| Crystal | Space group | System | Functional | Result |
|---|---|---|---|---|
| TiSiC2 | P63mc | at the lattice parameters of HfSiC2 | DFT (LDA) | theoretical E_g^dir 1.056 eV |
| SrAgIn2Ge | I4mm | - | SevenNet-l3i5 (machine-learned potential) | formation energy -0.34 eV per atom |